DFT results

ordered NiGe$_{0.5}$Si$_{0.5}$ [Pmm2, No. 25]; GGA-PBEsol; ΔH$_{f}$: -0.39 eV per atom
hafnium chromium nitride Hf$_{2}$CrN$_{3}$ [P$\bar{3}$m1, No. 164]; GGA-PBE; ΔH$_{f}$: -1.29 eV per atom